Calculated properties

With PBEsol, we obtain for Sc2Fe3Ga (P63/mmc, hexagonal) a net magnetic moment μ of 0.6 Bohr magnetons per atom.

With PBEsol, we obtain for HfW2N3 (P-3m1, trigonal) a N(E) within ~0.2 eV of E_F of 0.414 states/eV per atom.

With PBEsol, we obtain for half-Heusler TiPtGe (+0.8% biaxial strain in the (001) plane) a harmonic mean of the directional hole effective masses of 0.648 m_e, an energy difference ΔE with respect to the unstrained lattice of 1.216 meV/atom and an average in-plane stress (tensile positive) of 1.506 GPa.

With PET-OMAD-S (machine-learned potential), we obtain for TaWAs2 (Pmm2, orthorhombic) (-1% uniaxial strain along [001]) an average volume per atom of 16 A^3/atom.

With PBE, we obtain for AgCuAs2S2 (Pmn21, orthorhombic) (-0.5% biaxial strain in the (001) plane) a N(E) within ~0.4 eV of E_F of 0.091 states/eV per atom, an energy difference ΔE with respect to the unstrained lattice of 0.229 meV/atom and an average in-plane stress (tensile positive) of -0.340 GPa.

With optB88-vdW, we obtain for CdSn5S6 (Pm, monoclinic) a calculated direct gap E_g,dir of 0.828 eV.

With PBE, we obtain for Cd2InP (Cmcm) a density ρ of 5.885 g/cm^3, a mean distance to the closest neighbouring atom of 2.770 Å, a lattice constant a of 4.494 Å, a unit-cell parameter b of 22.53 Å, a cell parameter along the c axis of 4.131 Å and an average P-site bond length (6 nearest neighbors) of 2.757 Å.

Calculations on 2H-gold (-0.5% biaxial strain in the (11-20) plane) with SevenNet-l3i5 (machine-learned potential) yield a lowest optical-branch frequency at the BZ center (negative for an imaginary mode) of 30.05 1/cm.